Calculated properties

We ran MACE-MPA-0 (machine-learned potential) on ZrVSiN (R3m, #160) (remark: without LO-TO splitting) and found that its top optical phonon is 328 cm-1.

When Hg4SeTe3 (P3m1, #156) is calculated with PET-OMAD-S (machine-learned potential) (remark: without LO-TO splitting), the top optical phonon is 161 cm-1.